r2SCAN+rVV10 gives TiMnTe4 (C2/m) (external pressure of 2 GPa) a net spin moment of 0.57 μB/atom.
r2SCAN gives K2LiAg3V2O8 (P-4) (-1% biaxial strain in the (001) plane) a strain-induced change in total energy of 0.415 meV atom⁻¹ and a direction-averaged in-plane stress σip (positive for tension) of -0.468 GPa.
revTPSS gives Fe3As (Pm-3m) an E_f of -0.07 eV per atom.
r2SCAN predicts that Pb2SiGe2 (Cm) (ε = +2% along [100], all other strain components zero) (remark: doubtful: the k-mesh, or the interpolation on it, may be too coarse) has a density of states N(E) averaged over approximately EF ± 0.2 eV of 0.152 states/eV per atom.
r2SCAN predicts that NiTe (I4/m) has a bulk modulus of 82 GPa. In the lab, NiTe (P63/mmc) shows a bulk modulus of 103 GPa.
PBEsol gives BiTeS (C2/m) a volume of 29.7 Å³/atom.
mBEEF gives B4NP2Sb (P3m1) a volume of 11.8 Å³/atom.
r2SCAN0 predicts that Li2TlGaSe4 (I-42m) (shear strain of +4.5% between the [001] and [110] directions) has a calculated direct band gap of 2.347 eV.